First-principles data

crystal, space group, case, measured, method, result
Nb6ZrHfN8, Fmmm, -, -, OFR2, DOS near E_F (about ±0.4 eV) 0.444 states/eV per atom
Zn4Ag5Ta, P4/mmm, -, -, DFT (r2SCAN), volume 16 Å³/atom
MgSrO4, C2, +0.5% (100) biaxial strain, -, DFT (r2SCAN), orientationally averaged effective hole mass (harmonic average) 1.820 m0; median optical transition energy 10.12 eV; strain energy per atom 0.240 meV atom⁻¹; ⟨σ_∥⟩ (tension positive) 0.975 GPa
AlMnLi2O4, Pmn21, -, -, DFT-PBEsol, net magnetization 0.5 μ_B/atom
BaCu4Se3, Cmcm, "+3% biaxial strain in the (100) plane, other dimensions held", -, DFT (r2SCAN), ⟨σ_∥⟩ (tension positive) 2.549 GPa
zinc diphosphide, Pna21, -, "ZnP2 (black modification (type 2)): band gap = 1.6 eV (single crystal, 2 K, from C exciton series, E parallel to c)", DFT-PBEsol, theoretical E_gap 1.3 eV
NiIrSi4, R-3m, -0.8% strain applied along the [0001] axis, -, DFT-PBEsol, DOS near E_F (about ±0.2 eV) 0.230 states/eV per atom; strain energy per atom 0.640 meV atom⁻¹; axial stress under uniaxial loading (tensile positive) -1.705 GPa
RhCo7, Fm-3m, +3% biaxial strain in the (001) plane, -, DFT (r2SCAN), DOS near E_F (about ±0.2 eV) 0.741 states/eV per atom; spin polarization ratio near the Fermi energy -63.99 %; maximum local spin moment 2.019 Bohr magnetons